DFT results

Task: estimate the harmonic transition-state theory on RPBE//rev-vdW-DF2 result for the reaction C2H6* → 2 CH3* on Si-terminated C49-TiSi2(021) (axes a < c < b).
Answer: log10 of the forward rate constant in s⁻¹ at 200 °C -13.2, log10 of the forward rate constant in s⁻¹ at 300 °C -8.8, log10 of the forward rate constant in s⁻¹ at 400 °C -5.7, log10 of the reverse rate constant in s⁻¹ at 300 °C, per site at unit coverages -11.6 and log10 of the reactive sticking coefficient at 300 °C -23.5

Task: estimate the r2SCAN+rVV10 result for the reaction Si-N + H2 → Si-H + H-N of one molecule with one Si-N bond in Si36N22C28H54 model of a-SiCN:H at 39 at% H (at one 1.75 Å bond picked for a low transition state, with the attacked Si bonded to 2 N and 2 C, and the leaving N to 1 H and 2 Si at angles of 108° and 115° to the bond) (remark: the glass is a bond-switching model; the highest of 2 saddles; the attacked bond doesn't fully break).
Answer: calculated zone-center band gap of the transition-state supercell 3.34 eV

Q: What does LAK on r2SCAN geometries give for an O atom (bonded to 2 In, 1 Ga and 1 Zn; 3.34 Å from the defect) at an O vacancy holding one H (charge +1; as H on metal; the missing O was bonded to 2 Ga and 1 Zn; nearest metals Ga at 1.9 Å, Zn at 1.9 Å, Ga at 2.4 Å, Ga at 2.4 Å and Ga at 3.4 Å) in In-Ga-Zn oxide (amorphous, 2:1:1 metal atomic ratio) (remark: such values missed their lab check; a learned potential made the glass)?
A: The ¹⁷O quadrupole coupling constant (C_Q) is 2.38 MHz.

Q: What does r2SCAN on PBEsol geometries give for substitutional Zn (Cu site) at the 1/2⟨110⟩ dislocation of 60° character in Cu in Fm-3m, cubic (Burgers vector 1/2⟨110⟩, line along ⟨110⟩, glide plane (111), one defect per 7.6 Å of line) (remark: this method missed its lab check)?
A: The dislocation binding energy E_b (E_b > 0 means attraction) is 0.08 eV.

Q: What does r2SCAN-D4/SMD//B3LYP-D4 with no outer waters give for the aqueous conversion of [CeCl2(OH)(H2O)5] (dodecahedral, doublet) to [CeCl2(OH)(H2O)3] (octahedral, doublet) (balanced by liquid water) (remark: not checked against measurements; Ce's f orbital was held fixed, which can move it by several kJ/mol)?
A: The standard Gibbs energy change (ΔG°, 25 °C) is 7.9 kJ mol⁻¹.

Task: estimate the LAK with a full core hole on r2SCAN geometries result for an O atom (neighbours In at 2.08 Å (which has 6 O), In at 2.17 Å (5 O), In at 2.18 Å (4 O); 2.82 Å from the defect) at an O vacancy (charge 0; the missing O was bonded to 3 In; nearest metals In at 1.9 Å, In at 1.9 Å, In at 2.0 Å, Ga at 3.5 Å and In at 3.8 Å) in In-Ga-Zn oxide (amorphous, 3:1:1 metal atomic ratio) (1 eV broadening, energy scale calibrated to ZnO's measured peak) (remark: not checked against measurements; a learned potential made the glass).
Answer: O K-edge absorption cross section at the 1st of 4 peaks 0.89 Mb, cross section at the 2nd of 4 maxima in the O K-edge NEXAFS 0.73 Mb, maximum cross-section of the 3rd of 4 peaks in the O K-edge absorption spectrum 0.49 Mb and O K-edge XAS peak cross-section (peak 4 of 4) 0.41 Mb

Q: What does HSE06 on r2SCAN geometries give for a Ga atom (bonded to 5 O; 2.62 Å from the defect) at an O vacancy (charge 0; the missing O was bonded to 3 In and 1 Ga; nearest metals In at 1.6 Å, In at 2.2 Å, In at 2.5 Å, Ga at 2.6 Å and Zn at 3.4 Å) in reduced-density amorphous InGaZnO4 (ρ = 4.75 g cm⁻³) (remark: such values missed their lab check; a learned potential made the glass)?
A: The ⁷¹Ga quadrupolar coupling constant C_Q is -26.2 MHz.

Q: What does ωB97M(2)//PBE0-D3(BJ) give for the gas-phase reaction Sn(dmap)2 → Sn(dmap) + dmap (dmap: 1-dimethylamino-2-propoxo) (remark: not checked against measurements)?
A: The bond strength as the dissociation enthalpy at T = 298 K is 406.5 kJ mol⁻¹.

Task: estimate the rev-vdW-DF2 result for an adlayer of atomic B on Ru(10-11) (0.93 nm² cell).
Answer: Φ at 1.1 adsorbates per nm² 5.29 eV, average QTAIM (Bader) charge per adsorbate at 1.1 nm⁻² -0.14 e, Φ at 4.3 adsorbates per nm² 5.49 eV, average QTAIM (Bader) charge per adsorbate at 4.3 nm⁻² -0.10 e, Φ at 7.6 adsorbates per nm² 5.39 eV and average QTAIM (Bader) charge per adsorbate at 7.6 nm⁻² 0.00 e

Q: What does DFT (LDA) give for TiO2:Al (rutile, 2 Al_Ti + 1 V_O in 16 f.u.) (lowest arrangement found, (101) film at +2% biaxial strain, space group P1, the ideal rutile cell's axes, single domain at 0 K and fixed strain) (remark: the same calculation in r2SCAN+rVV10 missed its lab check; the rutile cell can't hold a distortion that may lower it; for one orientation of the dopants; seems to include a switch that may be irreversible; the cell is polar, so this may be a frozen ferroelectric's response; r2SCAN+rVV10 missed a lab check of how strain shifts anatase's soft mode; undoped rutile TiO2 comes out much too soft)?
A: The polarisation response to a 1 MV/cm field normal to the film, in the more polarisable sense is 26.11 μC cm⁻² and the ESD (1 MV/cm, field normal to film, softer sense) is 4.82 J/cm³.

Q: What does DFT (PBEsol) give for tetragonal (P42/nmc) ZrO2 with Al on 6.25% of the cation sites and compensating vacancies on 1.56% of the O sites, with the dopants filling adjacent cation planes in turn, normal to the polar phase's b axis (stress-free, Zr30Al2O63 cell) (remark: not checked against measurements)?
A: The average ion-clamped dielectric constant ε_∞ is 5.49.

Q: What does HISS give for a mercury-on-silicon substitution (Hg_Si) in α-quartz SiO2 (net spin 0 μB at charge 0 and 1 μB at charge -1, in a metastable form at charge 0)?
A: The total mass-weighted distortion ΔQ (0/-1) is 10.82 amu^½ Å and the largest single-atom relaxation between charge states 0 and -1 is 0.61 angstrom.

Task: estimate the RPBE//rev-vdW-DF2 result for the dissociation of adsorbed SiCl into adsorbed Cl and adsorbed Si on the Si-terminated CoSi2(111) surface (remark: not checked against measurements).
Answer: reaction energy for separately adsorbed reactants and products 0.49 eV

Task: estimate the PBEsol + transition-state theory with r2SCAN vibrations result for NbSi2 in P6222 (stoichiometric crystal) (remark: the same calculation in r2SCAN missed its lab check on diffusion in compounds; a lower path may exist).
Answer: activation energy for net-transport (non-tracer) diffusion of whole formula units along the c axis at 300 °C 6.05 eV, lg(D_∥c/(cm²/s)) for net, non-tracer transport of complete formula units, T = 100 °C -81.0, lg(D_∥c/(cm²/s)) for net, non-tracer transport of complete formula units, T = 300 °C -52.5 and lg(D_∥c/(cm²/s)) for net, non-tracer transport of complete formula units, T = 400 °C -44.6

Q: What does rev-vdW-DF2//r2SCAN+rVV10 give for the reaction NH3(g) → N(surface) + 3/2 H2(g) on Mo(100) slab, initially bare, with N surface coverage of 7.6 atoms per square nanometre (0.79 nm² cell) (remark: r2SCAN+rVV10 missed its lab check; r2SCAN+rVV10's magnetism here may be an artefact)?
A: The coverage-averaged reaction energy, 0 → this coverage is -1.26 eV.

Q: What does ωB97M-V//PBE0-D3(BJ) give for the gas-phase reaction GaH2(NHMe) → GaH + MeNH2 (remark: not checked against measurements)?
A: The H_TS − H_reactants at 298 K, single step is 260.9 kJ mol⁻¹, the one-step Gibbs energy of the transition state relative to the reactants at 298 K and 1 bar is 260 kJ mol⁻¹, the one-step Gibbs energy of the transition state relative to the reactants at 500 K and 1 bar is 260 kJ mol⁻¹ and the one-step Gibbs energy of the transition state relative to the reactants at 700 K and 1 bar is 260 kJ mol⁻¹.